trigonal PbNb₂S₆ in P3̄1m (with the lattice vectors of PbRu₂S₆) was studied in r2SCAN, where its mean distance to the nearest neighbour equals 2.430 Å and its mean distance from the Nb site to its 6 nearest neighbours equals 2.402 Å.
NbV5 in P-3m1 (+1% uniaxial strain along [0001]) was studied in WC, where its computed band gap equals 0.0 eV.
orthorhombic V₂CrSi₆ in C222 (+3% (100) biaxial strain) was studied in r2SCAN, where its longest distance from Si to its first shell of neighbours equals 2.715 Å and its strain normal to the (100) plane equals -1.030 %.
tetragonal Rh₅Pt₄ in I4/mmm (under uniaxial strain of -0.75% in the [110] direction) was studied in r2SCAN, where its density of states within about 0.2 eV of the Fermi level equals 1.679 states/eV per atom, its energy relative to the unstrained cell equals 0.664 meV/atom and its uniaxial stress, positive in tension equals -1.890 GPa.